Calculated properties

- Hf6N5 (space group C2/m), neutral Hf interstitial, 33-atom cell, N-rich: DFT (r2SCAN) ΔE_f 14.4 eV
- iron(II) pyrophosphate(010) (space group C2/m, monoclinic), thickness t = 8.0 Å: DFT-PBEsol E_vac − E_VBM 4.9 eV
- Ca2InGaN2 (space group P4mm, tetragonal), Yb replacing Ca (site 1 of 2), 1 in every 8 substituted: hybrid DFT (HSE06) (remark: doubtful: a missing or small moment may come from starting with too little spin, or none) average DOS within approximately ±0.4 eV of the Fermi level 0.217 states/eV per atom
- MgNi2Al (space group Fm-3m), (110) surface, 4.1 Å film: DFT (r2SCAN) average DOS within approximately ±0.2 eV of the Fermi level 0.566 states/eV per atom
- In3AlN2As2 (space group Pm), neutral As-on-Al antisite (4-fold site), 32-atom cell, from the pure elements: DFT (r2SCAN) ΔE_f 2.4 eV
- Cs2CuAuBr6(100) (space group I4/mmm, tetragonal), thickness t = 15.1 Å: HISS+SOC calculated smallest valence-to-conduction band gap at the same k-point 2.013 eV
- KNaZn2BiSb (space group Cm): DFT (r2SCAN) average volume per atom 29 A^3/atom
- Zr2PtGa2(100) (space group P4/mbm, tetragonal), thickness t = 9.7 Å: DFT (r2SCAN) average DOS within approximately ±0.2 eV of the Fermi level 0.643 states/eV per atom
- ScPtIn2(001) (space group Cmcm, orthorhombic), thickness t = 3.8 Å: DFT-PBEsol calculated energy gap 0.0 eV
- rubidium hexafluororuthenate(V) (space group R-3m, rhombohedral), (11-20) surface plane, thickness t = 7.8 Å: SevenNet-0 (machine-learned potential) E_surf 0.1 J m⁻²
- Mn2FeGa (space group P4/mmm, tetragonal): DFT (r2SCAN) (remark: doubtful: it relaxed to a cell whose proportions differ from the given one's by over 8%) average DOS within approximately ±0.4 eV of the Fermi level 0.602 states/eV per atom, spin polarization ratio near the Fermi energy -55.86 %, largest local spin magnetic moment μ_spin 3.473 μB
- NbAu2(10-10) (space group P6/mmm, hexagonal), thickness t = 8.0 Å: DFT (r2SCAN) avg. NN distance r_NN 2.727 Å, slab thickness d between the centres of the outermost atoms 6.839 Å, minimum distance between any two atoms 2.713 Å
- Pt2Cu, slab model of the (0001) surface, ~13 Å thick, outermost Pt replaced by Au: HSE12s (remark: doubtful) work function 4.9 eV
- Ti3Ir2Si3 (space group Cmcm, orthorhombic), Cu replacing Ir, 1 in every 12 substituted: hybrid DFT (HSE06) (remark: doubtful: it includes the strain energy of another functional's geometry) energy of substitution 1.6 eV
- In3Al4As7 (space group Cm, monoclinic), neutral H at an interstitial site, periodic cell with 42 atoms: DFT (LDA) calculated largest energy gap near the Fermi level 0.550 eV, calculated E_gap (HOMO-LUMO) 0.000 eV
- CoCrP2 (space group Pmc21, orthorhombic), neutral Co vacancy, periodic cell with 32 atoms: PBEsol+DMFT highest long-lived on-site d-electron moment in the paramagnetic (PM) phase 0.676 μB, largest instantaneous d-shell magnetic moment 2.023 μB
- Ag3InTiSe4 (space group P-43m, cubic), neutral antisite Ag on the Ti sublattice, 36-atom supercell, elemental reference states: DFT (r2SCAN) ΔE_f 4.6 eV
- BaSn2Ge (space group I-42m, tetragonal): DFT-PBEsol average volume per atom 28 A^3/atom
- Li3SrNb4O12 (space group Im-3), N substituting for O, 1 in 24: hybrid DFT (HSE06) energy of substitution 3.1 eV
- Y3RhIn2Al3 (space group P31m, trigonal), Fe replacing Al, 1 in every 9 substituted: DFT-PBEsol average DOS within approximately ±0.4 eV of the Fermi level 0.557 states/eV per atom, spin polarization ratio near the Fermi energy -9.63 %, total magnetization of the cell 3.112 μB, largest local spin magnetic moment μ_spin 2.744 μB
- Zr3GaN(110) (space group Cmcm, orthorhombic), thickness t = 6.4 Å: DFT (r2SCAN) average DOS within approximately ±0.2 eV of the Fermi level 0.951 states/eV per atom
- AlSBr (space group C2/m, monoclinic), Mg replacing Al, 1 in every 12 substituted: DFT (LDA) (remark: doubtful: it includes the strain energy of another functional's geometry) energy of substitution 1.3 eV
- tetragonal scheelite bismuth orthovanadate (space group I41/a, tetragonal), Mn replacing vanadium, 1 in every 4 substituted: DFT-PBEsol energy of substitution 3.7 eV
- CoPtCu12 (space group R-3, rhombohedral): DFT (r2SCAN) (remark: not the ground state) heat of formation 0.0 eV per atom
- zinc-blende SiGe (space group F-43m, cubic), Au replacing Si, dopant: Au, 12.5%: DFT (r2SCAN) length of lattice vector a 5.574 Å, average distance from the dopant site to its 4 nearest neighbors 2.475 Å, relative change in volume per atom 1.660 %
- AuAg3In (space group R3m, rhombohedral), Pb replacing In, 1 in every 7 substituted: DFT (r2SCAN) energy of substitution 0.5 eV
- Hf2Ni12P7 (space group P-6, hexagonal), Ta replacing Hf (15-fold site), 1 in every 4 substituted: r²SCAN-L (remark: doubtful: it includes the strain energy of another functional's geometry) energy of substitution 1.6 eV
- melilite-type Be2Y2SiO7: hybrid DFT (HSE06) calculated smallest valence-to-conduction band gap at the same k-point 7.040 eV
- La2PdIn2(010) (space group C2/m, monoclinic), thickness t = 6.0 Å: r²SCAN+SOC average DOS within approximately ±0.2 eV of the Fermi level 0.733 states/eV per atom
- MgScGa(010) (space group Pnma, orthorhombic), thickness t = 8.7 Å: DFT (r2SCAN) work function 3.8 eV
- RhZn7 (space group Fm-3m, cubic), neutral antisite Zn on the Rh sublattice, Zn-rich environment, 32 atoms per supercell: r²SCAN+SOC ΔE_f 0.2 eV
- Ca2ZnO3(001) (space group Immm, orthorhombic), thickness t = 14.5 Å: LDA+U E_surf 1.6 J m⁻²